DFT results

Compound; Symmetry; Theory; Average Al 2p3/2 core-electron binding energy (CEBE) in the core-hole approach [eV]; ΔEB of Al 2p3/2 (max − min over sites) [eV]
NaZnAl; Imma; r²SCAN, with a core hole; 72.34; 0.00
UAl; Pmma; r²SCAN, with a core hole; 72.11; 0.00